DFT results

HSE06 hybrid DFT run on HfPt7 intermetallic (#225) finished: lowest zone-center optical phonon frequency (negative if imaginary) = 76.73 cm⁻¹
HSE06 hybrid DFT run on Cu2NiAl3 intermetallic (#123) finished: electronic DOS in a window of about ±0.2 eV centered on the Fermi energy = 0.156 states/eV per atom
r²SCAN+D3(BJ)-ATM run on CaCu2Al (P63/mmc) finished: ΔHf = -0.3 eV atom⁻¹
r2SCAN meta-GGA run on ordered AgNa0.5Li0.5ZnSe2 (#21) finished: ΔHf = -0.6 eV atom⁻¹
DFT (PBEsol) run on ordered Hf0.75Zr0.25O2 (#115), -0.75% biaxial strain parallel to (100) finished: c lattice constant = 10.26 Å, ρ_calc = 9.590 g/cc, mean NN distance = 2.064 Å, shortest Hf nearest-neighbour distance = 2.058 Å, first-shell Hf bond distance (max.) = 2.071 Å, out-of-plane strain ε⊥ for the (100) orientation = 0.606 %
r2SCAN meta-GGA run on rocksaline MgMoN2, -3% biaxial strain parallel to (10-10) finished: E_strain = 35.43 meV/atom, average in-plane normal stress (+ tensile, − compressive) = -20.29 GPa
r2SCAN meta-GGA run on Ba4SbBr5 (#71) finished: εs = 9
HSE06 hybrid DFT run on strontium gold arsenide (SrAu2As2) (#139) (remark: doubtful: it includes the strain energy of another functional's geometry) finished: ΔHf = -0.5 eV atom⁻¹
HSE06 hybrid DFT run on Zr5Zn (P-62m), +1.5% shear strain between [1-100] and [11-20] finished: lowest zone-center optical phonon frequency (negative if imaginary) = 64.95 cm⁻¹
rSCAN run on Pt2Ga2Al intermetallic (#164), fixed Ni2Ga2Al cell finished: electronic DOS in a window of about ±0.2 eV centered on the Fermi energy = 0.147 states/eV per atom
r²SCAN+D4 run on ordered Cd0.25Zn0.75Te (#115) finished: computed bandgap energy = 1.6 eV
r2SCAN meta-GGA run on potassium mercury fluoride (KHgF) (#129) finished: average electron effective mass = 0.38 mₑ